Computed values

1. ZnHfO3 (Amm2): RPA@r2SCAN E_form -2.54 eV atom⁻¹
2. BaPdO3 (P63mc): GGA-PBEsol (remark: doubtful) orientationally averaged effective hole mass (harmonic average) 3.161 mₑ
3. trigonal MoCu2Au2 intermetallic (P-3m1), lattice parameters set to MoPd2Au2 values: SevenNet-l3i5 (machine-learned potential) (remark: without LO-TO splitting) highest phonon wavenumber at q = 0 (without LO–TO splitting) 209 cm-1
4. triclinic Cd2Mg3ZnTe6 (cadmium magnesium zinc telluride) (P1): GGA-PBEsol bulk modulus B 40 GPa
5. rhombohedral Ag2ZrTeO6 (R3): GGA-PBEsol atomic volume 13.7 Å³/atom
6. tetragonal TiTaCu intermetallic (P4/nmm), 3 GPa: HISS electronic DOS in a window of about ±0.2 eV centered on the Fermi energy 0.759 states/eV per atom
7. orthorhombic Ti2MoAl2 intermetallic (Amm2): GGA-PBEsol atomic volume 15.6 Å³/atom
8. monoclinic Nb2RuMo intermetallic (C2/m): HSE lowest optical phonon frequency at Γ (imaginary shown as negative) 81.77 cm-1
9. cubic cesium platinide (Fm-3m): r²SCAN computed electronic band gap 1.57 eV
10. MgZn2Ge3As6 (C2): SevenNet-0 (machine-learned potential) (remark: without LO-TO splitting) highest phonon wavenumber at q = 0 (without LO–TO splitting) 273 cm-1
11. tetragonal MgAg2SnSe4 (magnesium silver tin selenide) (P-42m), -1.5% [001] uniaxial strain: GGA-PBEsol atomic volume 26.6 Å³/atom
12. cubic TiNiCo4 intermetallic (F-43m): GGA-PBEsol atomic volume 11.4 Å³/atom